{"formula": "α-Al2O3", "sg": "R-3c", "case": "Mo on Al's site, charge +2, spin 1/2, about C1 symmetry, nucleus: Mo with 6 O at 1.81 to 2.02 Å, part of the defect and with the most spin", "xc": "DD-PBE0 on HSE06 geometries", "remark": "transition-metal guests' couplings missed their lab check; the orbital term is left out, and may be large", "a_iso for molybdenum-95 [MHz]": 99.2, "anisotropic ⁹⁵Mo hyperfine constant b (A∥ = a + 2b) [MHz]": 36.6}
{"formula": "4H-SiC", "case": "Mo(Si), 4H polytype, charge +1, spin 1/2, on the quasi-cubic site of Si, about Cs symmetry, nucleus: Mo with 4 C at 1.97 to 2.01 Å, part of the defect and with the most spin", "xc": "HSE06", "remark": "transition-metal guests' couplings missed their lab check; the orbital term is left out, and may be large", "a_iso for molybdenum-95 [MHz]": 57.0, "anisotropic ⁹⁵Mo hyperfine constant b (A∥ = a + 2b) [MHz]": 26.7}
{"formula": "rutile GeO2", "sg": "P42/mnm", "case": "Mo on Ge's site, charge 0, spin 1, about D2h symmetry, nucleus: Mo with 6 O at 1.97 to 1.99 Å, part of the defect and with the most spin", "xc": "PBEsol on HSE06 geometries", "remark": "transition-metal guests' couplings missed their lab check; the orbital term is left out, and may be large", "a_iso for molybdenum-95 [MHz]": 46.8, "anisotropic ⁹⁵Mo hyperfine constant b (A∥ = a + 2b) [MHz]": -13.3}